Calculated properties

r²SCAN ΔSCF run on gallium zinc oxide (amorphous, 1 Ga per 5 Zn), Zn atom (neighbours O at 1.96, 2.03, 2.04 and 2.07 Å; nearest metal Zn at 3.05 Å; 2.4 Å from the defect) at interstitial H (charge +1; as a hydroxyl; nearest metals Zn at 2.4 Å, Zn at 2.4 Å, Zn at 2.6 Å, Zn at 2.8 Å and Zn at 2.8 Å) (remark: not checked against measurements; a learned potential made the glass; includes a lasting rearrangement of the glass; without the cell's charged background, about 0.2 eV higher per unit of positive charge) finished: XPS chemical shift ΔE_b of the Zn 2p level relative to its mean in the defect-free film = 0.65 eV
LAK ΔSCF on r²SCAN geometries run on In-Ga-Zn oxide (amorphous, 10:1:1 metal atomic ratio), Zn atom (neighbours O at 1.90, 1.93, 1.93 and 2.01 Å; nearest metal In at 2.96 Å), defect-free, melt-quenched sample 1 (remark: not checked against measurements; a learned potential made the glass) finished: XPS chemical shift ΔE_b of the Zn 2p level relative to its mean in the defect-free film = -0.25 eV